{"compound": "InGa5P4As2", "space_group": "P3m1", "method": "DFT-HSE06", "B0 [GPa]": 78}
{"compound": "MgAlGaSnAs4", "space_group": "#82", "system": "under 4 GPa pressure", "method": "HISS", "mean atomic volume [A^3/atom]": 23.5}